Computed values

[r2SCAN molecular dynamics] monoclinic HfO2(-111) with a hydroxylated surface of 2.3 μ1-OH and 2.3 bridging OH per nm², in which 3.1 OH per nm² were replaced by F, recoil ejection of HfF from the surface, kick along the outward normal to the group HfF as a whole with ligands that it shared with its neighbours, which has 6 Hf-O and 1 F-Hf bonds to the surface and whose Hf lies 2.01 Å below the highest atom, 1.31 nm² cell at 0 K (remark: not checked against measurements; may be off, as the trajectory didn't conserve energy well): estimated outward kinetic energy of the ejected HfFO(OH) after a recoil of 20.18 eV = 0.25 eV